Calculated properties

Within r2SCAN+rVV10//rev-vdW-DF2, the reaction H2* → 2 H* on Ru(0001) precovered with 1.3 cymene per nm² (1.59 nm² cell, cymene: p-cymene) (remark: not checked against measurements; an adsorbed state may be short-lived) is found to have a reaction energy at infinite separation of the adsorbed species of -0.88 eV. Within rev-vdW-DF2, the reaction CH3CH2CH2CH* → CH3CH2CH2C* + H* on Al-terminated θ-CuAl2(001) (remark: not checked against measurements) is found to have a reaction energy at infinite separation of the adsorbed species of 0.39 eV. The reaction Si-O + HF → Si-F + H-O of one molecule with one Si-O bond in Hf2Si2O5N2 with an amorphous structure (at one 1.64 Å bond picked for a low transition state and for a low product, with the attacked Si bonded to 3 O and 1 N, and the leaving O to 1 Si and 2 Hf at angles of 90° and 138° to the bond) was studied in rev-vdW-DF2 on r2SCAN+rVV10 geometries (remark: the same calculation in r2SCAN+rVV10 missed its lab check on reaction energies; a learned potential made the glass; other bonds change too; the search is unsure in glasses with a metal; the attacked bond doesn't fully break), where its product-state energy with the free molecule plus empty glass as the zero of energy (negative = more stable) equals -0.86 eV. The reaction O-H* + EtI → O-C2H5* + HI (EtI = iodoethane) on methylated amorphous SiO2 with 2.8 Si-CH3/nm² and 1.4 OH/nm² (model of SiOCH) (supercell area of 1.45 nm²) was studied in optB88-vdW//r2SCAN+rVV10 (remark: not checked against measurements; one patch of a glass that a learned potential made; the slab may have a lower form), where its energy of the adsorbed products relative to the separated reactants equals -0.19 eV, its ΔE_rxn (separated reactants → separated products) equals 0.14 eV and its energy required to desorb the gaseous product equals 0.34 eV.